Calculated properties

Within r2SCAN meta-GGA, AuCu2In2NiTi2 (space group No. 115) is found to have an elastic constant C33 of 166.2 GPa, an elastic constant C44 of 80.28 GPa, a Poisson's ratio (Hill average) of 0.356, a longitudinal speed of sound in a polycrystal of 4.633 km/s, a transverse speed of sound in a polycrystal of 2.189 km/s and an elastic Debye temperature of 294.4 K.

yttrium copper sulfide (Y2Cu2S5) (space group No. 84) was studied in GGA-PBEsol, where its volume equals 19.4 Å³/atom.

Cu3AsS4 (space group P-43m) (+2% uniaxial strain along [001]) was studied in GGA-PBEsol, where its density of states within about 0.2 eV of the Fermi level equals 0.320 states/eV per atom, its energy relative to the unstrained cell equals 1.008 meV/atom and its uniaxial stress, positive in tension equals 1.044 GPa.

Within EV93, BaSr2Mg3O6 (space group C2) (+4.5% shear strain between [100] and [010]) is found to have a hole mass (harmonic mean over directions) of 3.039 m_e.

intermetallic Cr3Ir7 (space group No. 12) was studied in GGA-PBEsol, where its energy of formation equals -0.18 eV/atom.

rubidium lithium nickel fluoride (Rb2LiNiF6) (space group No. 225) (FM state) was studied in r2SCAN meta-GGA, where its net moment equals 0.10 μB/atom.

Within rev-vdW-DF2, Ga2B4N5P (space group P3m1) (remark: doubtful) is found to have a density of states within about 0.4 eV of the Fermi level of 0.225 states/eV per atom.

GePbC2 (space group P3m1) (at 4 GPa) was studied in r2SCAN+rVV10, where its lattice constant a equals 3.252 Å, its lattice constant c equals 25.59 Å, its density equals 8.611 g/cm³, its mean distance to the nearest neighbour equals 1.989 Å, its shortest distance from C to its first shell of neighbours equals 1.520 Å and its longest distance from C to its first shell of neighbours equals 2.284 Å.

Within PBEsol+SOC, sodium iridium sulfide (Na4IrS4) (space group No. 12) (remark: not the ground state) is found to have a density of states within about 0.2 eV of the Fermi level of 0.707 states/eV per atom, a largest spin moment on one atom of 0.873 μB and a largest orbital moment on one atom, in size of 0.233 μB.

STe2Zn3 (space group No. 156) (under uniaxial strain of +0.5% in the [1-100] direction) was studied in HSE06 hybrid DFT, where its mean transverse strain equals -0.131 %.

intermetallic Nb8Al (space group No. 139) (with the lattice vectors of Nb8In) was studied in PET-OMAD-S (machine-learned potential), where its shear modulus (Hill average) equals 15.91 GPa, its Young's modulus (Hill average) equals 45.86 GPa, its elastic constant C11 equals 140.2 GPa, its elastic constant C12 equals 132.4 GPa, its elastic constant C13 equals 113.3 GPa and its elastic constant C33 equals 177.0 GPa.

barium molybdenum oxide (Ba3MoO6) (space group No. 12) was studied in GGA-PBEsol, where its volume equals 16.5 Å³/atom.

Within r2SCAN meta-GGA, intermetallic LiZrIrSn (space group No. 129) is found to have a volume of 17.8 Å³/atom.

3R-tantalum carbosulfide (space group No. 166) was studied in rVV10, where its volume equals 16.3 Å³/atom.

AsS (space group C2/c) was studied in HSE06+D3(BJ) (remark: doubtful), where its mean electron mass equals 0.63 m_e.

intermetallic HfFe3PtNi (space group No. 25) (at 2.5 GPa) was studied in optB88-vdW, where its net moment equals 1.23 μB/atom.

Within HSE06 hybrid DFT, MgCdZnSe3 (space group P63mc) (at 6 GPa) is found to have a computed band gap of 2.38 eV.

ordered Ta0.5Nb0.5W3 (space group No. 38) was studied in GGA-PBEsol (remark: doubtful: it relaxed to a cell whose proportions differ from the given one's by over 8%), where its energy of formation equals -0.08 eV/atom.

Within MN15, C4H8CuN2O4 (space group No. 14) (at 2 GPa) is found to have a computed band gap of 5.51 eV.

Within PET-OMat-S (machine-learned potential), intermetallic PtZn3 (space group No. 139) is found to have an elastic constant C44 of 67.06 GPa and a Poisson's ratio (Hill average) of 0.350.

Within PBEsol+U, lead hafnium manganese oxide (Pb3HfMn2O9) (space group No. 164) is found to have a largest spin moment on one atom of 2.918 μB.

intermetallic Mn5Ta (space group No. 189) was studied in SevenNet-0 (machine-learned potential) (remark: without LO-TO splitting), where its top optical phonon equals 317 cm-1.

Within LDA+U, Sr2FeWO6 (space group Fm-3m) is found to have a net moment of 0.40 μB/atom.

Within MS-B86bl, intermetallic Co10CuPd (space group No. 8) is found to have a net moment of 1.47 μB/atom.

MoPt3 (space group Pm-3m) was studied in GGA-PBEsol, where its lattice constant a equals 3.922 Å, its density equals 18.74 g/cm³, its mean distance to the nearest neighbour equals 2.774 Å, its shortest distance from Pt to its first shell of neighbours equals 2.774 Å and its longest distance from Pt to its first shell of neighbours equals 2.774 Å.

intermetallic CrFe4Rh (space group No. 216) (+2.25% (001) biaxial strain) was studied in vdW-DF2 (remark: doubtful), where its density of states within about 0.2 eV of the Fermi level equals 0.875 states/eV per atom, its spin polarisation near the Fermi level equals 22.10 %, its largest spin moment on one atom equals 2.097 μB, its magnetocrystalline anisotropy (positive for an easy axis) equals -0.028 meV/atom, its magnetocrystalline anisotropy per volume (positive for an easy axis) equals -0.373 MJ/m³ and its orbital moment of the most magnetic element equals 0.011 μB.

intermetallic USn (space group No. 166) (under uniaxial strain of +0.8% in the [0001] direction) was studied in r2SCAN meta-GGA, where its net moment equals 1.18 μB/atom.

Within OFR2, chromium metal (space group No. 229) (+0.5% (001) biaxial strain) is found to have a reflectance at 589 nm of 64.28 %, a refractive index at 589 nm of 4.864, an extinction coefficient at 589 nm of 4.480, a refractive index at 193 nm of 0.612 and an extinction coefficient at 193 nm of 2.135. Experimentally, unstrained Cr (Im-3m) has a refractive index of 3.19 (at 633 nm).

MnNaO5P (space group No. 2) was studied in GW (G0W0 from HSE06), where its computed band gap equals 3.08 eV.

cerium iridium cobalt silicide (CeIrCoSi2) (space group No. 119) was studied in rMS-RPBEl, where its computed band gap equals 0.00 eV.

Al4Ir4Mn2NiPtTi4 (space group No. 121) was studied in HSE06 hybrid DFT, where its computed band gap equals 0.00 eV.

Within r2SCAN meta-GGA, intermetallic Ti4CoCu (space group No. 123) (-1% (110) biaxial strain) is found to have a density of states within about 0.2 eV of the Fermi level of 0.587 states/eV per atom, a spin polarisation near the Fermi level of 1.71 %, a largest spin moment on one atom of 1.145 μB, an energy relative to the unstrained cell of 2.193 meV/atom and a mean in-plane stress, positive in tension of -2.194 GPa.